Computed values

hexagonal La₂O₃, yttrium–vacancy defect pair (Y_La–V_O), ground-state structure at each charge state q
functional: HSE06
remark: not checked against measurements
ΔEf (q = 0) at a hydrostatic volume change ΔV/V0 = -1.5%: 0 meV
ΔEf (q = 0) at a hydrostatic volume change ΔV/V0 = +1.5%: -11 meV
formation energy at -2% (001) biaxial strain relative to the unstrained crystal, q = 0: -55 meV
formation energy at +2% (001) biaxial strain relative to the unstrained crystal, q = 0: 26 meV
ΔE_form (-1% strain, uniaxial stress ∥ [100], q = 0, most stable orientation): -9 meV
ΔE_form (+1% strain, uniaxial stress ∥ [100], q = 0, most stable orientation): 1 meV

θ-Al₂O₃, magnesium–magnesium defect pair (Mg_Al–Mg_Al), ground-state structure at each charge state q
functional: HSE06
remark: the supercell may bias an open shell's anisotropy; not checked against measurements
formation enthalpy change ΔHf of the defect (q = +1, EF = E_VBM) at -1.5% hydrostatic volumetric strain: 259 meV
formation enthalpy change ΔHf of the defect (q = +1, EF = E_VBM) at +1.5% hydrostatic volumetric strain: -261 meV
change in defect formation energy at -2% biaxial strain in the (001) plane for charge state +1, with the Fermi level at the VBM: 654 meV
change in defect formation energy at +2% biaxial strain in the (001) plane for charge state +1, with the Fermi level at the VBM: -771 meV
formation energy relative to the unstrained crystal at -1% strain under [100] uniaxial stress, charge +1, Fermi energy at the valence band edge: 139 meV
formation energy relative to the unstrained crystal at +1% strain under [100] uniaxial stress, charge +1, Fermi energy at the valence band edge: -147 meV

Si, boron–selenium defect pair (B_Si–Se_Si), ground-state structure at each charge state q
functional: HSE06
ΔEf (q = 0) at a hydrostatic volume change ΔV/V0 = -1.5%: -115 meV
ΔEf (q = 0) at a hydrostatic volume change ΔV/V0 = +1.5%: 104 meV
change in defect formation energy at -2% biaxial strain in the (001) plane, most favorable orientation, charge state 0: -225 meV
change in defect formation energy at +2% biaxial strain in the (001) plane, most favorable orientation, charge state 0: 141 meV
ΔE_form (-1% strain, uniaxial stress ∥ [110], q = 0, most stable orientation): -59 meV
ΔE_form (+1% strain, uniaxial stress ∥ [110], q = 0, most stable orientation): 24 meV

β-Ga2O3 in C2/m, Ge on Ga's site next to N on O's site, in its lowest form at each charge
functional: HSE06
remark: the supercell may bias an open shell's anisotropy; not checked against measurements
formation enthalpy change ΔHf of the defect (q = +1, EF = E_VBM) at -1.5% hydrostatic volumetric strain: 16 meV
formation enthalpy change ΔHf of the defect (q = +1, EF = E_VBM) at +1.5% hydrostatic volumetric strain: -17 meV
change in defect formation energy at -2% biaxial strain in the (001) plane for charge state +1, with the Fermi level at the VBM: 101 meV
change in defect formation energy at +2% biaxial strain in the (001) plane for charge state +1, with the Fermi level at the VBM: -16 meV
formation energy relative to the unstrained crystal at -1% strain under [100] uniaxial stress, charge +1, Fermi energy at the valence band edge: 15 meV
formation energy relative to the unstrained crystal at +1% strain under [100] uniaxial stress, charge +1, Fermi energy at the valence band edge: -15 meV